Simulation summary

Task: estimate the r²SCAN result for AlGaZrSc (P2/m).
Answer: field gradient Vzz (Sc) -1.54 ×10²¹ V/m², field gradient's asymmetry (Sc) 0.00, quadrupole coupling size (Sc) 8.17 MHz, highest NQR line (Sc) 1.75 MHz, field gradient Vzz (Zr) -3.95 ×10²¹ V/m² and field gradient's asymmetry (Zr) 0.45

Q: What does r2SCAN+U give for Cr₃SbP₆O₂₄ (P1)?
A: The field gradient Vzz (Sb) is 1.44 ×10²¹ V/m², the field gradient's asymmetry (Sb) is 0.97, the quadrupole coupling size (Sb) is 19.0 MHz and the highest NQR line (Sb) is 5.04 MHz.

Q: What does r²SCAN give for C15 Ir₂Ca (Fd3̄m)?
A: The field gradient Vzz (Ca) is 0.00 ×10²¹ V/m².

Task: estimate the r²SCAN result for Rb3AgCd2F9 (P-3m1).
Answer: field gradient Vzz (Ag) 0.16 ×10²¹ V/m², field gradient's asymmetry (Ag) 0.00, field gradient Vzz (Cd) -0.42 ×10²¹ V/m² and field gradient's asymmetry (Cd) 0.00

Q: What does r²SCAN give for InCuHfMg (P4mm)?
A: The field gradient Vzz (In) is -7.07 ×10²¹ V/m², the field gradient's asymmetry (In) is 0.00, the quadrupole coupling size (In) is 132 MHz and the highest NQR line (In) is 22.0 MHz.

Q: What does r²SCAN give for In₆Rh₄La (I4̄2m)?
A: The field gradient Vzz (La) is 10.6 ×10²¹ V/m², the field gradient's asymmetry (La) is 0.00, the quadrupole coupling size (La) is 52.8 MHz, the highest NQR line (La) is 11.3 MHz, the field gradient Vzz (Rh) is 7.14 ×10²¹ V/m² and the field gradient's asymmetry (Rh) is 0.06.

Q: What does r2SCAN+U give for CaCrTi(PO4)3 (R3c)?
A: The field gradient Vzz (Ca) is -5.32 ×10²¹ V/m², the field gradient's asymmetry (Ca) is 0.00, the quadrupole coupling size (Ca) is 5.25 MHz, the highest NQR line (Ca) is 1.13 MHz, the field gradient Vzz (Cr) is 0.48 ×10²¹ V/m² and the field gradient's asymmetry (Cr) is 0.00.

Q: What does r²SCAN give for In₂Pd₂Sr (I4/mmm)?
A: The field gradient Vzz (Sr) is 0.49 ×10²¹ V/m², the field gradient's asymmetry (Sr) is 0.00, the quadrupole coupling size (Sr) is 3.62 MHz and the highest NQR line (Sr) is 0.603 MHz.

Task: estimate the r²SCAN result for W2Co5Rh (Amm2).
Answer: field gradient Vzz (Rh) 2.61 ×10²¹ V/m² and field gradient's asymmetry (Rh) 0.69

Task: estimate the r2SCAN+U result for MnCsF₄ (P4/n).
Answer: field gradient Vzz (Mn) -1.99 ×10²¹ V/m², field gradient's asymmetry (Mn) 0.87, quadrupole coupling size (Mn) 15.9 MHz and highest NQR line (Mn) 4.30 MHz

Q: What does r2SCAN+rVV10 give for Zr₂NpK₂S₆ (C2/m)?
A: The field gradient Vzz (K) is -1.99 ×10²¹ V/m², the field gradient's asymmetry (K) is 0.13, the quadrupole coupling size (K) is 2.91 MHz, the highest NQR line (K) is 1.46 MHz, the field gradient Vzz (Zr) is -1.05 ×10²¹ V/m² and the field gradient's asymmetry (Zr) is 0.33.

Task: estimate the r²SCAN result for AlRh₂Ca (P4/mmm).
Answer: field gradient Vzz (Al) -0.72 ×10²¹ V/m², field gradient's asymmetry (Al) 0.00, quadrupole coupling size (Al) 2.55 MHz and highest NQR line (Al) 0.766 MHz

Task: estimate the r2SCAN+rVV10 result for SnTlLiBr₄ (P2₁/m).
Answer: field gradient Vzz (Li) -0.021 ×10²¹ V/m², field gradient's asymmetry (Li) 0.07, quadrupole coupling size (Li) 0.021 MHz, highest NQR line (Li) 0.010 MHz, field gradient Vzz (Tl) -9.32 ×10²¹ V/m² and field gradient's asymmetry (Tl) 0.40

Task: estimate the r²SCAN result for Ga₄ZnNi (P4/mcc).
Answer: field gradient Vzz (Ni) -3.09 ×10²¹ V/m², field gradient's asymmetry (Ni) 0.00, quadrupole coupling size (Ni) 12.1 MHz, highest NQR line (Ni) 6.05 MHz, field gradient Vzz (Zn) -1.50 ×10²¹ V/m² and field gradient's asymmetry (Zn) 0.00

Task: estimate the r2SCAN+rVV10 result for AlK₂CsAs₂ (Ibam).
Answer: field gradient Vzz (Cs) -18.5 ×10²¹ V/m², field gradient's asymmetry (Cs) 0.26, quadrupole coupling size (Cs) 1.54 MHz, highest NQR line (Cs) 0.327 MHz, field gradient Vzz (K) -3.38 ×10²¹ V/m² and field gradient's asymmetry (K) 0.50

Task: estimate the r²SCAN result for CuPt₄Y₂Sb₃ (P4̄m2).
Answer: field gradient Vzz (Y) -1.54 ×10²¹ V/m², field gradient's asymmetry (Y) 0.51, field gradient Vzz (Cu) 0.44 ×10²¹ V/m², field gradient's asymmetry (Cu) 0.00, quadrupole coupling size (Cu) 2.35 MHz and highest NQR line (Cu) 1.18 MHz

Q: What does r²SCAN give for SrBi7Ti6O24 (P1)?
A: The field gradient Vzz (Sr) is -2.51 ×10²¹ V/m², the field gradient's asymmetry (Sr) is 0.67, the quadrupole coupling size (Sr) is 18.5 MHz and the highest NQR line (Sr) is 2.97 MHz.

Task: estimate the r2SCAN+U result for PbFe₂P₄O₁₄ (P1̄).
Answer: field gradient Vzz (Pb) 22.7 ×10²¹ V/m² and field gradient's asymmetry (Pb) 0.64

Task: estimate the r²SCAN result for AuCuRhSc (Pmmm).
Answer: field gradient Vzz (Cu) -2.71 ×10²¹ V/m², field gradient's asymmetry (Cu) 0.43, quadrupole coupling size (Cu) 14.4 MHz and highest NQR line (Cu) 7.42 MHz

Task: estimate the r²SCAN result for Zr4Nb2Al3C3 (C2/c).
Answer: field gradient Vzz (Nb) 3.34 ×10²¹ V/m², field gradient's asymmetry (Nb) 0.38, quadrupole coupling size (Nb) 25.8 MHz and highest NQR line (Nb) 4.25 MHz

Task: estimate the r2SCAN+U result for NiFeB₂O₆ (R3̄).
Answer: field gradient Vzz (Ni) -0.25 ×10²¹ V/m², field gradient's asymmetry (Ni) 0.00, quadrupole coupling size (Ni) 0.994 MHz, highest NQR line (Ni) 0.497 MHz, field gradient Vzz (Fe) -2.34 ×10²¹ V/m² and field gradient's asymmetry (Fe) 0.00

Task: estimate the r²SCAN result for PtLaRbO₃ (C2/m).
Answer: field gradient Vzz (Rb) -3.81 ×10²¹ V/m², field gradient's asymmetry (Rb) 0.04, quadrupole coupling size (Rb) 12.3 MHz, highest NQR line (Rb) 6.15 MHz, field gradient Vzz (La) -6.76 ×10²¹ V/m² and field gradient's asymmetry (La) 0.75

Q: What does r²SCAN give for Rh₅NiTa₂ (Pbam)?
A: The field gradient Vzz (Ta) is -0.99 ×10²¹ V/m², the field gradient's asymmetry (Ta) is 0.37, the quadrupole coupling size (Ta) is 76.0 MHz, the highest NQR line (Ta) is 16.1 MHz, the field gradient Vzz (Ni) is 0.48 ×10²¹ V/m² and the field gradient's asymmetry (Ni) is 0.62.

Task: estimate the r²SCAN result for CaIrGa3 (I4mm).
Answer: field gradient Vzz (Ca) 2.48 ×10²¹ V/m², field gradient's asymmetry (Ca) 0.00, quadrupole coupling size (Ca) 2.44 MHz and highest NQR line (Ca) 0.523 MHz

Task: estimate the r²SCAN result for Co₂ScYGe₂ (P3̄m1).
Answer: field gradient Vzz (Y) -3.83 ×10²¹ V/m², field gradient's asymmetry (Y) 0.00, field gradient Vzz (Sc) 2.52 ×10²¹ V/m², field gradient's asymmetry (Sc) 0.00, quadrupole coupling size (Sc) 13.4 MHz and highest NQR line (Sc) 2.87 MHz

Q: What does r²SCAN give for SnSc₃Ag₃Se₈ (R3̄m)?
A: The field gradient Vzz (Sn) is -2.91 ×10²¹ V/m² and the field gradient's asymmetry (Sn) is 0.00.

Q: What does r2SCAN+U+rVV10 give for SnTiNaCl₆ (C2/c)?
A: The field gradient Vzz (Na) is 0.21 ×10²¹ V/m², the field gradient's asymmetry (Na) is 0.04, the quadrupole coupling size (Na) is 0.525 MHz, the highest NQR line (Na) is 0.263 MHz, the field gradient Vzz (Ti) is 8.80 ×10²¹ V/m² and the field gradient's asymmetry (Ti) is 0.08.

Q: What does r²SCAN give for Al₂B₁₂H₁₂ (Fm3̄)?
A: The field gradient Vzz (Al) is 0.00 ×10²¹ V/m², the field gradient Vzz (B) is -0.75 ×10²¹ V/m², the field gradient's asymmetry (B) is 0.15, the quadrupole coupling size (B) is 0.733 MHz, the highest NQR line (B) is 0.368 MHz and the field gradient Vzz (H) is 1.94 ×10²¹ V/m².

Q: What does r2SCAN+rVV10 give for Y₃CeTl₄Se₈ (R3̄m)?
A: The field gradient Vzz (Y) is 1.08 ×10²¹ V/m² and the field gradient's asymmetry (Y) is 0.50.

Q: What does r²SCAN give for InScTeO₆ (P312)?
A: The field gradient Vzz (Sc) is -0.047 ×10²¹ V/m², the field gradient's asymmetry (Sc) is 0.00, the quadrupole coupling size (Sc) is 0.252 MHz, the highest NQR line (Sc) is 0.054 MHz, the field gradient Vzz (In) is 7.66 ×10²¹ V/m² and the field gradient's asymmetry (In) is 0.00.

Q: What does r2SCAN+rVV10 give for C₁₃H₁₃BrN₂O₄ (P1̄)?
A: The field gradient Vzz (Br) is 71.6 ×10²¹ V/m², the field gradient's asymmetry (Br) is 0.16, the quadrupole coupling size (Br) is 535 MHz and the highest NQR line (Br) is 268 MHz.

Task: estimate the r²SCAN result for ordered La₂AgIn₀.₅Al₀.₅ (R3̄m).
Answer: field gradient Vzz (Al) -0.05 ×10²¹ V/m², field gradient's asymmetry (Al) 0.00, quadrupole coupling size (Al) 0.163 MHz and highest NQR line (Al) 0.049 MHz